Simulation summary

r2SCAN predicts that C12A7 (space group I-4) has a shear modulus of 54 GPa and a modulus of elasticity of 138 GPa.

r2SCAN predicts that MoNiB (space group Pnma) has a shear modulus of 164 GPa and a modulus of elasticity of 417 GPa.

r2SCAN predicts that PmB4 (space group P4/mbm) has a shear modulus of 160 GPa and a modulus of elasticity of 371 GPa.

r2SCAN gives Zr19Te20 (space group Pm) a shear modulus of 54 GPa and a modulus of elasticity of 135 GPa.

r2SCAN predicts that Os3Si4P3 (space group Im-3m) has a shear modulus of 137 GPa and a modulus of elasticity of 338 GPa.

r2SCAN gives HgSiSe3 (space group Pnma) a shear modulus of 11 GPa and a modulus of elasticity of 26 GPa.

r2SCAN predicts that SrBiO3 (space group P2_1/c) has a shear modulus of 56 GPa and a modulus of elasticity of 145 GPa.

r2SCAN gives Hf4Zr2Sn3N4 (space group P-6m2) a shear modulus of 83 GPa and a modulus of elasticity of 211 GPa.

r²SCAN+U predicts that Li4Fe3Cr3V2O16 (space group P-1) has a shear modulus of 67 GPa and a modulus of elasticity of 169 GPa.

r2SCAN predicts that Ca2SnGeS4 (space group P3_1) has a shear modulus of 26 GPa and a modulus of elasticity of 66 GPa.

r2SCAN gives ordered TiGe0.5Si1.5 (space group C222_1) a shear modulus of 115 GPa and a modulus of elasticity of 271 GPa.

r2SCAN gives RbMnZnAs2 (space group P4_2/mmc) a shear modulus of 21 GPa and a modulus of elasticity of 51 GPa.

r2SCAN gives BaCa7Mn15BeP16 (space group P3m1) a shear modulus of 45 GPa and a modulus of elasticity of 110 GPa.

r²SCAN+rVV10 gives Mg4CdTe5 (space group P3m1) a shear modulus of 13 GPa and a modulus of elasticity of 35 GPa.

r²SCAN+rVV10 gives RhPdBi2 (space group P-3m1) a shear modulus of 35 GPa and a modulus of elasticity of 94 GPa.

r2SCAN predicts that MgCdZn2S4 (space group I-4) has a shear modulus of 26 GPa and a modulus of elasticity of 69 GPa.